Task: estimate the r2SCAN+rVV10 result for the rubidium ruthenium bromide RbRuBr3 [Pm-3m] (non-spin-polarized).
Answer: ΔHf -0.74 eV per atom

Q: What does r2SCAN+U give for Bi2Fe2Al2O9 [Pbam]?
A: The ΔHf is -2.15 eV per atom.

Q: What does HSE06 give for the calcium magnesium cadmium phosphide CaMgCdP2 [P3m1]?
A: The ΔHf is -0.88 eV per atom.

Task: estimate the r2SCAN result for Ca2ZnAs2 [Cmc21].
Answer: ΔHf -1.16 eV per atom

Q: What does r2SCAN give for the lithium thallium molybdenum oxide LiTlMoO4 [Cm]?
A: The ΔHf is -2.00 eV per atom.

Q: What does r2SCAN give for the Zr-Co-Pd compound Zr6CoPd2 [I4/mcm]?
A: The ΔHf is -0.36 eV per atom.

In the lab, Ca3SiO5 (R3m) shows a formation enthalpy of -700.6 kcal/mol (hatrurite).
Q: What does r2SCAN give for rhombohedral alite (Ca3SiO5)?
A: The ΔHf is -3.25 eV per atom.

Task: estimate the r2SCAN result for the Mn-Fe-Co-Sn compound MnFeCo4Sn2 [P4/mmm].
Answer: ΔHf -0.11 eV per atom

Task: estimate the r2SCAN result for the rubidium zinc aluminum phosphide RbZnAl2P3 [P42/mmc].
Answer: ΔHf -0.62 eV per atom

Q: What does r2SCAN+rVV10 give for the sodium nickel aluminum oxide NaNi2AlO6 [P312]?
A: The ΔHf is -1.76 eV per atom.

Task: estimate the r2SCAN+rVV10 result for the rubidium lithium lanthanum chloride Rb2LiLaCl6 [P21/c].
Answer: ΔHf -2.48 eV per atom

Q: What does r2SCAN give for LaRh2B2C [I4/mmm]?
A: The ΔHf is -0.67 eV per atom.

Q: What does r2SCAN+U+rVV10 give for TlMnHI2 [P4/mmm]?
A: The ΔHf is -0.45 eV per atom.

Task: estimate the r2SCAN result for the Ta-Pt compound TaPt2 [Immm].
Answer: ΔHf -0.80 eV per atom

Task: estimate the PBEsol result for Mn2SiB2 [Cmmm].
Answer: ΔHf -0.42 eV per atom

Q: What does PBEsol give for the sodium strontium rhodium oxide NaSr2RhO6 [P21/c]?
A: The ΔHf is -1.67 eV per atom.

Q: What does PBE give for RbIF6 [Fm-3m]?
A: The ΔHf is -1.95 eV per atom.

Experiment gives MnF2 (P42/mnm) a formation enthalpy of -189 kcal/mol (single crystal, 298 K).
Q: What does r2SCAN+U give for the manganese fluoride MnF2 [P-3m1]?
A: The ΔHf is -2.85 eV per atom.

Q: What does r2SCAN+rVV10 give for MnSbS2Cl [Pnma]?
A: The ΔHf is -0.87 eV per atom.

Q: What does r2SCAN+rVV10 give for MgIn2Se4 [C2/m]?
A: The ΔHf is -0.92 eV per atom.

Q: What does r2SCAN+rVV10 give for Cu2Cr5Se8 [Pm]?
A: The ΔHf is -0.68 eV per atom.

Q: What does r2SCAN give for the calcium iridium silicide Ca5IrSi2 [Fmmm]?
A: The ΔHf is -0.47 eV per atom.

Q: What does r2SCAN+rVV10 give for SrBiO2Cl [C2/m]?
A: The ΔHf is -2.28 eV per atom.

Task: estimate the HSE06 result for the cesium copper phosphide CsCu2P [R-3m].
Answer: ΔHf -0.31 eV per atom

Task: estimate the r2SCAN result for SbOF [Pna21].
Answer: ΔHf -1.87 eV per atom

Q: What does r2SCAN+U give for the lithium vanadium oxide Li5V3O8 [P1]?
A: The ΔHf is -2.46 eV per atom.

Task: estimate the r2SCAN+U result for the calcium iron oxide CaFeO4 [I41/amd].
Answer: ΔHf -1.64 eV per atom

Task: estimate the r2SCAN+rVV10 result for Na2CdSe2 [Pbcn].
Answer: ΔHf -1.04 eV per atom

Q: What does HSE06 give for BaSrScSbO6 [I-4]?
A: The ΔHf is -2.76 eV per atom.

Q: What does r2SCAN+rVV10 give for the potassium sodium oxide KNaO [Cmcm]?
A: The ΔHf is -1.10 eV per atom.

Q: What does PBE give for Pr2Si4N7 [F-43m]?
A: The ΔHf is -0.94 eV per atom.

Q: What does r2SCAN give for ThPdGa [P-62m]?
A: The ΔHf is -0.85 eV per atom.